We ran transition-state theory on rev-vdW-DF2//r2SCAN+rVV10 on the reaction NiCp2 → C10H9Ni* + H* (by C-H scission; NiCp2 = bis(cyclopentadienyl)nickel) at a full inhibitor layer of (dimethylamino)trimethylsilane (bound by SiMe3(NMe2) → SiC5H14N* + ½ H2; 1.9 per nm²) on Ru(0001) (clean surface) (1.57 nm² cell, gas at 10 Pa) (remark: not checked against measurements; assumes that the H is carried off; from a constrained structure, not a true saddle; the inhibitors move aside, over an unknown barrier; the top may be a constrained point on the way into the layer; with estimated vibrations) and found that its log10 of the net rate per site in s⁻¹, ignoring competing reactions (150 °C) is -5.8, its log10 of the net rate per site in s⁻¹, ignoring competing reactions (250 °C) is -4.9 and its log10 of the net rate per site in s⁻¹, ignoring competing reactions (350 °C) is -4.2.

We ran r2SCAN+rVV10 on the reaction Si-H* + Hf(MeCp)2Me(OMe) → Si-Hf(MeCp)2Me* + MeOH (Hf(MeCp)2Me(OMe) = methoxo(methyl)bis(methylcyclopentadienyl)hafnium) on Si(110), with one H on each top Si atom (1.25 nm² cell) (remark: the saddle may be that of another motion) and found that its H-O distance at the transition state (a bond that the reaction forms) is 0.97 Å, its Hf-Si distance at the transition state (a bond that the reaction forms) is 3.22 Å, its Si-H distance at the transition state (a bond that the reaction breaks) is 3.65 Å and its lower bound on the transition state's imaginary frequency is 38 cm-1.

When HfCl4 adsorbed on (001)-oriented monoclinic HfO2 with an aminated surface of 3.8 NH2 bridges and 3.8 OH bridges per nm² (1.06 nm² cell) is calculated with transition-state theory on rev-vdW-DF2//r2SCAN+rVV10 (remark: not checked against measurements; the slab has a lower form), the Arrhenius activation energy of molecular desorption (250 °C) is 1.84 eV, the log10 of the rate constant of molecular desorption in s⁻¹ (150 °C) is -4.5, the log10 of the rate constant of molecular desorption in s⁻¹ (250 °C) is -0.3, the log10 of the rate constant of molecular desorption in s⁻¹ (350 °C) is 2.5 and the log10 of the rate constant of molecular desorption in s⁻¹ (450 °C) is 4.6.

When H2O adsorbed on a full inhibitor layer of butyl(dimethylamino)dimethylsilane (bound by SiMe2(nBu)(NMe2) + H* → SiC6H15* + C2H7N; 2.1 per nm²) on a-SiO2 (4.1 OH/nm²) (1.45 nm² cell) is calculated with ωB97M-V//r2SCAN+rVV10 (remark: r2SCAN+rVV10 missed its lab check on layers' densities and losses; one patch of a glass that a learned potential made; the slab has a lower form), the molecular adsorption energy (negative if bound) is -0.48 eV.